Simulation summary

compound & system & functional & remark & result \\
\hline
unsupported (110) slab of rutile GeO₂ (space group P42/mnm) containing 6 cation layers & 2×1 cell, bare, doped with 1 Si for Ge per 36 Å² cell, dopants in the second cation layer & r2SCAN+rVV10 & not checked against measurements & solution energy (taking up α-cristobalite and giving off rutile GeO2) 0.484 eV per Si; change in E_vac(dopant side) − E_vac(far side) due to doping 0.06 eV \\
free-standing (010) slab of polar orthorhombic (Pca21) ZrO₂ with 6 cation layers & polar axis c, 2×1 cell, bare, doped with 1 Si for Zr per 54 Å² cell, dopants in the middle layers & PBEsol on r2SCAN+rVV10 geometries & not checked against measurements & Si substitution energy referenced to α-cristobalite (taken up) and monoclinic ZrO₂ (given off) 0.646 eV per Si; absolute value of the change in the vacuum potential jump on dopant incorporation 0.09 eV \\
P-3m1 hexagonal La₂O₃ (0001) film, free-standing, 6 cation layers & indexed on a 3.9 × 3.9 × 6.1 Å cell, 2×2 cell, bare, doped with 1 Si for La and 1 N for O per 53 Å² cell, dopants in the middle layers & LDA on r2SCAN+rVV10 geometries & not checked against measurements & solution energy (taking up α-cristobalite and NH3 and giving off hexagonal La2O3 and H2O) 3.444 eV per Si; absolute value of the change in the vacuum potential jump on dopant incorporation 0.27 eV \\
m-Hf₀.₅Zr₀.₅O₂ (1̄11) slab in vacuum (P21/c, 6 cation layers) & Hf and Zr in alternate planes, with 2 H2O taken up on each face, doped with 1 Si for Hf per 44 Å² cell, dopants in the middle layers & r2SCAN on r2SCAN+rVV10 geometries & not checked against measurements & Si substitution energy referenced to α-cristobalite (taken up) and monoclinic HfO₂ (given off) 2.150 eV per Si \\